First-principles data

Ba3RuFe2O9 (barium ruthenium iron oxide) [P-3m1, No. 164] | SevenNet-0 (machine-learned potential) | elastic constant C44 34.44 GPa | Poisson's ratio (Hill average) 0.337 | longitudinal speed of sound in a polycrystal 5.161 km/s | transverse speed of sound in a polycrystal 2.560 km/s | elastic Debye temperature 358.9 K
LaHS2 [P21/m] | HSE06 (remark: doubtful: it includes the strain energy of another functional's geometry) | formation energy -1.59 eV/atom
La2AgSi3 (lanthanum silver silicide) [P-6m2, No. 187], (11-20) facet, 4.2 Å film | HSE06 | computed band gap 0.00 eV
Ba3Ti2S7 (barium titanium sulfide) [I4/mmm, No. 139] | r²SCAN | lattice constant a 4.796 Å | lattice constant c 25.34 Å
monoclinic cesium tin chloride | PBEsol | shortest distance between two atoms 2.517 Å
Ti5NiGa4 intermetallic [P4/mmm, No. 123] | HISS | density of states within about 0.2 eV of the Fermi level 0.535 states/eV per atom
BaSb3 (barium antimonide) [C2/m, No. 12], Sn-on-Sb substitution (3-fold site), 1 in 24 | r²SCAN | substitution energy 0.04 eV
CaLaPd5As2 (calcium lanthanum palladium arsenide) [P4/mmm, No. 123], neutral antisite As on the Pd sublattice (12-fold site), 36-atom cell, from the pure elements | r2SCAN+D3(BJ) | formation energy 1.08 eV
Al3InP3As [Pmm2, No. 25], neutral antisite P on the As sublattice, 64-atom cell, from the pure elements | PBEsol | formation energy -0.27 eV
yttrium tetraboride (YB4) [P4/mbm, No. 127], In-on-Y substitution, 1 in 8 | PBEsol | lattice constant a 7.065 Å | lattice constant c 4.025 Å | change in volume per atom 0.926 %
MoTa3S6Se2 [Imm2, No. 44], N-on-S substitution (site 2 of 3), 1 in 12 | rVV10 | substitution energy 1.25 eV
SrPt2GaGe (strontium platinum gallium germanide) [P4/nmm, No. 129], (100) facet, 8.6 Å film | HSE06 | density of states within about 0.2 eV of the Fermi level 0.441 states/eV per atom
Cu5Ge (copper germanide) [C2/m, No. 12], (100) facet, 15.3 Å film | SG4 | density of states within about 0.2 eV of the Fermi level 0.280 states/eV per atom
CeRuSiH [P4/nmm], neutral H vacancy, 32-atom cell, from the pure elements | r²SCAN (remark: doubtful: it includes the strain energy of another functional's geometry) | formation energy 0.81 eV
Rb2HfCl6 [R-3] | PBEsol | volume 28.6 Å³/atom
Sc6PtBi2 intermetallic [P31m, No. 157], neutral Sc self-interstitial, 27-atom cell | OFR2 | density of states within about 0.4 eV of the Fermi level 0.950 states/eV per atom